Calculated properties

formula  symmetry  case  method  remark  result
Al₂TeSe₄  I4/m  neutral Te_Se, calculated in a cell of 28 atoms  DFT-HSE06  -  theoretical widest gap near the Fermi level 2.186 eV; theoretical gap between filled and empty levels 2.186 eV
RuLaBa₂O₆  P1̄  neutral V_Ba, calculated in a cell of 30 atoms  DFT-HSE06  not the ground state; doubtful  theoretical widest gap near the Fermi level 0.967 eV
Al₃GaMg₂O₈  R3m  N_O (next to 3 Al and 1 Mg), 1/32 substitution  DFT-r2SCAN  -  theoretical widest gap near the Fermi level 2.466 eV; theoretical gap between filled and empty levels 1.206 eV
Ga₈TeSe₆S  P3m1  -  r2SCAN+D3(BJ)  -  theoretical widest gap near the Fermi level 0.858 eV; theoretical gap between filled and empty levels 0.858 eV